Simulation summary

DFT-HSE06 run on CuCo3(110) surface [P4/mmm], 3.5 Å film (remark: doubtful: it includes the strain energy of another functional's geometry) finished: surface energy = 1.72 J/m2
PET-OMat-S (machine-learned potential) run on Ga3IrLa(100) surface [I4mm], 6.4 Å film finished: surface energy = 1.02 J/m2